Task: estimate the r2SCAN+rVV10 result for the band of the O-H stretch of OH bonded to Hf (one mode per cell) at the reacting site after the step O-HfI3* + H2O → O-HfI2(OH)* + HI (earlier: HfI4 binds at O-H and loses I as HI) on Q³ α-cristobalite SiO2(101) surface (4.9 SiOH nm⁻²) (1.6 nm² per periodic cell) (remark: not checked against measurements; the product may have lower forms).
Answer: IR intensity per cell with the field normal to the surface 16 km/mol